crystal, symmetry, case, functional, remark, result
BiSb₂Te₃, P3̄m1, "neutral vacancy on the Te sublattice (V(Te)) (next to 3 Bi and 3 Sb), supercell of 48 atoms", r²SCAN+D3(BJ), -, average nearest-neighbor outward relaxation at the defect site -0.146 angstrom; displacement d_max of the most displaced host atom 0.621 angstrom
Ge2BiGaTe5, R3m, "neutral Bi vacancy, 36-atom cell, from the pure elements", DFT-LDA, doubtful: it includes the strain energy of another functional's geometry, formation enthalpy 1.70 eV
TaGeSb, -, "film with its surfaces parallel to the (100) planes, thickness: approx. 7 Å, indexing: ordered cell, substitution: Nb for outermost Ta", DFT-LDA, -, electronic DOS in a window of about ±0.2 eV centered on the Fermi energy 0.813 states/eV per atom
(110) Ta₃Nb₄ surface, I4/mmm, t_film = 11.6 Å, HSE12s, -, electron work function 4.78 eV
Nb₆WCN₆, Cm, "substitutional O on the N site (O(N)) (site 3 of 6), 1 of 12 replaced", r2SCAN meta-GGA, -, electronic DOS in a window of about ±0.4 eV centered on the Fermi energy 0.090 states/eV per atom
ordered In₀.₇₅Ga₀.₂₅P, Pm3̄m, -, r2SCAN meta-GGA, -, electronic DOS in a window of about ±0.4 eV centered on the Fermi energy 0.431 states/eV per atom
MgFe₂, Fd3̄m, "neutral vacancy on the Mg sublattice (V(Mg)), Mg-rich case, periodic cell with 24 atoms", r2SCAN meta-GGA, -, formation enthalpy 2.42 eV
Ta₃NbV, C2/m, -, PET-OMat-S (machine-learned potential), -, E_f 0.04 eV atom⁻¹